## wurtzite GaN (space group P63mc), Si on Ga's site next to a vacancy of Ga, charge -2, C1 symmetry
PBEsol at r2SCAN's lattice results
remark: the defect has a further local mode, which wasn't calculated
smallest bond length r(Si–N) at the defect centre: 1.697 Å

## wurtzite aluminium nitride (space group P6$_3$mc, hexagonal), $\mathrm{Si_{Al}}$-$\mathrm{Zr_{Al}}$ pair, charge state 0, C1 symmetry
DFT (r2SCAN) results
smallest bond length r(Si–N) at the defect centre: 1.702 Å
total spin moment m$_{spin}$: 2 μ_B